According to DFT-r2SCAN, the monoclinic TaScCa2O6 (10-1) surface [P21/m, monoclinic] has a surface energy of 1.16 J/m².

According to r2SCAN+rVV10, the rhombohedral NdOF (0001) surface (remark: 4f levels left out) has an ionization energy of 6.35 eV.

At the DFT-HSE06 level, Te2Se [C2] shows a calculated band gap of 1.12 eV.

At the DFT-PBEsol level, the SnTi2C MAX phase (10-12) surface [P63/mmc, hexagonal] shows a surface energy of 1.99 J/m².

At the r2SCAN+rVV10 level, hexagonal BiLiCs2 [P63/mmc, hexagonal] (temperature: 300) shows a lattice thermal conductivity along c at 300 K by the Boltzmann equation in r2SCAN of 0.69 W/(m K).

At the Boltzmann equation in PET-MAD, on a structure that the potential relaxed and DFT didn't level, cubic Hg3MgTe4 [P-43m, cubic] (temperature: 300) shows a mean lattice thermal conductivity at 300 K by the Boltzmann equation in a learned potential of 0.95 W/(m K), a lattice thermal conductivity in its best direction at 300 K by the Boltzmann equation in a learned potential of 0.95 W/(m K), a lattice thermal conductivity in its worst direction at 300 K by the Boltzmann equation in a learned potential of 0.95 W/(m K), a ratio of the best direction's lattice thermal conductivity to the worst's at 300 K by the Boltzmann equation in a learned potential of 1.00, a mean lattice thermal conductivity with one isotope of each element at 300 K by the Boltzmann equation in a learned potential of 0.96 W/(m K) and a mean width of the phonons, as a share of their frequency, at 300 K by the Boltzmann equation in a learned potential of 6.59 %.

At the r2SCAN+rVV10 level, PbTe2 [Pa-3] shows a bulk modulus of 35 GPa.

At the r2SCAN+rVV10 level, Sc4C3 [I-43d] shows a formation energy of -0.67 eV per atom.

At the r2SCAN, at 300 K with vibrations level, tetragonal Sn2Cu4Sr [I4/mcm, tetragonal] shows a volume at 300 K with vibrations by r2SCAN of 18.81 Å³ per atom.

At the DFT-PBEsol level, orthorhombic Nb3TaSc4O16 [Pmm2, orthorhombic] shows a bulk modulus of 201 GPa.

According to DFT-r2SCAN, type-a CuKF3 has a formation energy of -2.39 eV per atom.

At the DFT-r2SCAN level, monoclinic Mo2P [P21/m, monoclinic] shows a formation energy of -0.45 eV per atom.

According to r2SCAN+rVV10, MgHf3S6 [I41/amd] has a plasma frequency along a of 2.34 eV, a plasma frequency along b of 2.34 eV, a plasma frequency along c of 2.34 eV and a highest plasma frequency of any direction of 2.34 eV.

At the rev-vdW-DF2 level, Na2N [Immm] shows a density of 1.33 g/cm³, an energy above competing phases of 78 meV/atom and a states at Fermi level of 0.48 per eV per atom.

At the DFT-r2SCAN level, cubic InS [Fm-3m, cubic] shows a shear modulus of 14 GPa and a Young's modulus of 39 GPa.

At the DFT-HSE06 level, Y2Mo3O12 [C2/c] shows a calculated band gap of 4.63 eV. Measurements on Y2Mo3O12 (phase not stated) find an optical gap of 4.1 eV (undoped, sol-gel sample, absorbs water, optical absorption).

According to self-consistent phonons (a learned potential corrected by r2SCAN+U, on DFT's structure as the potential relaxed it when warm), NaVWO6 [F-43m] (temperature: 600) has a lowest static frequency in the superlattice at 600 K by SCPH in a potential corrected to r2SCAN+U of -87 cm⁻¹, a static frequency of the softest mode that doubles the cell at 600 K by SCPH in a potential corrected to r2SCAN+U of -39 cm⁻¹, a static frequency of the lowest optical mode at Γ at 600 K by SCPH in a potential corrected to r2SCAN+U of -87 cm⁻¹, a static frequency of the lowest optical mode at Γ, if it's polar, at 600 K by SCPH in a potential corrected to r2SCAN+U of -87 cm⁻¹, an anharmonicity σ at 600 K by SCPH in a potential corrected to r2SCAN+U of 0.82 and an anharmonicity σ, without zero-point motion, at 600 K by SCPH in a potential corrected to r2SCAN+U of 0.84.

According to r2SCAN+rVV10, the cubic AuRb (311) surface [Fm-3m, cubic] has a surface energy of 0.31 J/m².

According to DFT-r2SCAN, monoclinic AlIn3Mg2O8 [C2/m, monoclinic] has a static dielectric constant of 10.2.

At the isotropic Eliashberg theory in PBEsol level, hexagonal AuLiGe [P63/mmc, hexagonal] shows a superconducting temperature by isotropic Eliashberg theory of 2.5 K.

At the DFT-r2SCAN level, ZrAgIn [F-43m] shows a bulk modulus of 100 GPa.

According to DFT-r2SCAN, the cubic Be2Au (311) surface [Fd-3m, cubic] has a work function of 5.05 eV.

According to rev-vdW-DF2, rhombohedral Pd4H3 [R-3m, rhombohedral] has a density of 10.54 g/cm³, an energy above competing phases of 17 meV/atom and a states at Fermi level of 0.26 per eV per atom.

According to r2SCAN+U, with independent particles, KNi4O8 [I4/m] has a film's extinction coefficient k at 365 nm of 1.79 and a film's refractive index n at 365 nm of 2.40.